- Sr2Mo2O5N [Pmmm]: r2SCAN+U plasma frequency 3.38 eV, RMS Fermi velocity 5.27 ×10⁵ m/s, ρ_0 × λ 23.2 ×10⁻¹⁶ Ω m², plasma frequency along the direction where it is lowest 0.19 eV, plasma frequency along the direction where it is highest 4.64 eV, product of resistivity and electron mean free path along the most favourable axis 13.6 ×10⁻¹⁶ Ω m²
- Y3BiRu4O14 [R-3m]: r²SCAN atomic volume 12 Å3/atom
- Mg3Sb [Pm-3m]: r²SCAN atomic volume 22 Å3/atom
- ullmannite-type NiSbSe: r²SCAN unscreened free-carrier plasma energy ħω_p 2.93 eV, first (lowest) plasmon energy 19.34 eV, α_s (opaque sample) 46 %, visible transmittance T_vis at a film thickness of 10 nm 23 %, average imaginary part of the interband relative permittivity (800–2500 nm) 30
- ZnMnO2 [Pna21]: r2SCAN+U b-axis hole mass m_h,b 1.2 m0, c-axis hole mass m_h,c 7.4 m0
- IrGaB [Cmcm]: r²SCAN n(B 2p) per atom summed over filled states 2.4, mean energy of the filled boron 2p states measured from the Fermi level -6.30 eV
- ScCoSb [F-43m]: r²SCAN largest on-site spin moment (sphere-integrated) 0.92 μB
- Y5AlSe4 [I4/m]: r²SCAN elastic stiffness constant C16 20.2 GPa
- Ba13Ca2 [P-1]: r²SCAN elastic stiffness constant C11 17.3 GPa, elastic stiffness constant C12 4.3 GPa, elastic stiffness constant C13 5.0 GPa, elastic stiffness constant C22 14.9 GPa, elastic stiffness constant C23 6.6 GPa, elastic stiffness constant C33 15.0 GPa
- CrFeRh2 [Pmmm]: r²SCAN first-neighbor distance r(Fe–Rh) 2.61 Å, first-neighbor distance r(Cr–Rh) 2.64 Å
- Sr4CuZnW2O12 [P4/m]: r2SCAN+U energy above the convex hull 11 meV per atom, density ρ 6.93 g/cm3
- CrFeAl [I4mm]: r²SCAN largest on-site spin moment (sphere-integrated) 2.47 μB
- MgAuZn2 [I-4m2]: r²SCAN computed electronic band gap E_g with SOC included 0.00 eV
- Sc7RhCl12 [R-3]: r²SCAN spin polarisation at the Fermi level 91 %
- Cs2CuF5 [P4/mmm]: r²SCAN electron effective mass along the c axis 1.0 m0
- Ca3Ni6Zn2 [Im-3m]: r²SCAN (remark: metallic, and in good metals electrons carry most of the heat) ratio of bulk to shear moduli (K/G) 1.91, longitudinal elastic wave velocity (v_l) 5.06 km s⁻¹, S-wave velocity V_S 2.81 km s⁻¹, average elastic wave velocity v_m 3.13 km s⁻¹, θ_D 372 K, κ_L,min 0.95 W/(m·K)